Simulation summary

[LAK on r2SCAN geometries] gallium zinc oxide (amorphous, 1 Ga per 1 Zn), Ga atom (bonded to 4 O at 1.84 to 1.89 Å) (the higher in coupling of 2 such), pristine, quenched model 4 (remark: such values missed their lab check; a learned potential made the glass; the sign means little, as η is near 1): ⁷¹Ga NMR quadrupolar coupling parameter C_Q = 16.3 MHz
[LAK on r2SCAN geometries] amorphous In-Ga oxide (In:Ga = 2:1), Ga atom (bonded to 5 O at 1.88 to 2.02 Å), defect-free, quenched sample 6 (remark: such values missed their lab check; a learned potential made the glass): ⁷¹Ga NMR quadrupolar coupling parameter C_Q = 8.4 MHz
[LAK on r2SCAN geometries] gallium zinc oxide (amorphous, 2 Ga per 1 Zn), Ga atom (neighbours O at 1.87, 1.90, 1.92, 1.95 and 2.09 Å; nearest metal Ga at 2.94 Å; 2.3 Å from the defect) at interstitial H (charge +1; as a hydroxyl; nearest metals Ga at 2.3 Å, Zn at 2.5 Å, Zn at 2.5 Å, Ga at 2.9 Å and Ga at 3.1 Å) (remark: such values missed their lab check; a learned potential made the glass): ⁷¹Ga NMR quadrupolar coupling parameter C_Q = 32.8 MHz, electric-field-gradient (EFG) asymmetry η = 0.43
[LAK on r2SCAN geometries] indium gallium oxide (amorphous, 1 In per 5 Ga), Ga atom (bonded to 5 O at 1.82 to 2.03 Å), pristine, quenched model 5 (remark: such values missed their lab check; a learned potential made the glass): ⁷¹Ga NMR quadrupolar coupling parameter C_Q = -12.4 MHz
[HSE06 on r2SCAN geometries] amorphous InGaZnO_x (In/Ga/Zn molar ratio 1/4/1), Ga atom (bonded to 5 O; 3.84 Å from the defect) at an O vacancy holding one H (charge +1; as H on metal; the missing O was bonded to 1 In, 2 Ga and 1 Zn; nearest metals Ga at 1.8 Å, In at 2.3 Å, Ga at 2.8 Å, Zn at 2.9 Å and Zn at 3.2 Å) (remark: such values missed their lab check; a learned potential made the glass): ⁷¹Ga NMR quadrupolar coupling parameter C_Q = -22.0 MHz
[LAK on r2SCAN geometries] amorphous InGaZnO_x (In/Ga/Zn molar ratio 2/1/2), Ga atom (bonded to 4 O; 3.21 Å from the defect) at an O vacancy holding two H (charge +2; as one H on metal and a hydroxyl; the missing O was bonded to 1 In, 1 Ga and 1 Zn; nearest metals Ga at 1.7 Å, In at 2.3 Å, Zn at 2.4 Å, In at 3.3 Å and Zn at 3.4 Å) (remark: such values missed their lab check; a learned potential made the glass): ⁷¹Ga NMR quadrupolar coupling parameter C_Q = -14.1 MHz
[HSE06 on r2SCAN geometries] Ga2O3 in the amorphous phase, Ga atom (bonded to 4 O; 2.63 Å from the defect) at interstitial H (charge -1; as H on metal; nearest metals Ga at 1.5 Å, Ga at 2.6 Å, Ga at 2.6 Å, Ga at 2.7 Å and Ga at 3.4 Å) (remark: such values missed their lab check; a learned potential made the glass; usually not the lowest form at this charge): ⁷¹Ga NMR quadrupolar coupling parameter C_Q = -18.2 MHz
[HSE06 on r2SCAN geometries] indium gallium oxide (amorphous, 1 In per 1 Ga), Ga atom (bonded to 4 O; to 5 O without the defect; 3.95 Å from the defect) at interstitial H (charge -1; as a hydroxyl; nearest metals Ga at 2.3 Å, Ga at 2.6 Å, In at 2.6 Å, Ga at 2.7 Å and In at 2.7 Å) (remark: such values missed their lab check; a learned potential made the glass; metals trap two of the electrons, and in HSE06 such forms are almost never as stable as charge +1; includes a lasting rearrangement of the glass): ⁷¹Ga NMR quadrupolar coupling parameter C_Q = -21.2 MHz
[r2SCAN with semicore states] amorphous InGaZnO_x (In/Ga/Zn molar ratio 2/3/1), Ga atom (bonded to 4 O at 1.77 to 1.92 Å), pristine, quenched model 7 (remark: such values missed their lab check; a learned potential made the glass): ⁷¹Ga NMR quadrupolar coupling parameter C_Q = -28.6 MHz
[LAK on r2SCAN geometries] gallium zinc oxide (amorphous, 1 Ga per 5 Zn), Ga atom (neighbours O at 1.86, 1.92 and 2.05 Å; H at 1.71 Å; nearest metal Ga at 2.58 Å; 1.43 Å from the defect) at an O vacancy holding one H (charge -1; as H on metal; the missing O was bonded to 2 Ga and 1 Zn; nearest metals Ga at 1.4 Å, Ga at 1.6 Å, Zn at 1.7 Å, Zn at 3.2 Å and Zn at 3.3 Å) (remark: such values missed their lab check; a learned potential made the glass; it may ionize in a larger cell; metals trap two of the electrons, and in HSE06 such forms are almost never as stable as charge +1): ⁷¹Ga NMR quadrupolar coupling parameter C_Q = 9.9 MHz, electric-field-gradient (EFG) asymmetry η = 0.65
[DFT (r2SCAN)] amorphous InGaZnO_x (In/Ga/Zn molar ratio 1/2/1), Ga atom (bonded to 4 O; 2.37 Å from the defect) at interstitial H (charge -1; as a hydroxyl; nearest metals Ga at 2.4 Å, Zn at 2.6 Å, In at 3.0 Å, Ga at 3.1 Å and Ga at 3.5 Å) (remark: such values missed their lab check; a learned potential made the glass; it may ionize in a larger cell; metals trap two of the electrons, and in HSE06 such forms are almost never as stable as charge +1): ⁷¹Ga NMR quadrupolar coupling parameter C_Q = -13.4 MHz, electric-field-gradient (EFG) asymmetry η = 0.36
[r2SCAN with semicore states] amorphous InGaZnO_x (In/Ga/Zn molar ratio 3/2/1), Ga atom (bonded to 4 O at 1.81 to 1.88 Å) (the higher in coupling of 2 such), pristine, quenched model 4 (remark: such values missed their lab check; a learned potential made the glass): ⁷¹Ga NMR quadrupolar coupling parameter C_Q = 13.7 MHz